## C₂H₄_ad → 2 CH₂_ad on Hf/N-terminated HfN(100)
rev-vdW-DF2 results
remark: this method missed its lab check
intrinsic activation energy of the surface step, from the adsorbed reactant: 1.60 eV
energy of the activated complex relative to the reactant in the gas phase: 0.62 eV